Simulation summary

HfO2:Mg (Pca2₁, 3.12% cation-site substitution, 1.56% of O sites vacant for charge balance) ((111) film, εxx = εyy = -2%, single SQS cell (Hf31MgO63)) was studied in r2SCAN+rVV10, where its average AIM (Bader) charge of Mg equals 1.76 e, its average AIM (Bader) charge of Hf equals 2.72 e and its average AIM (Bader) charge of O equals -1.37 e.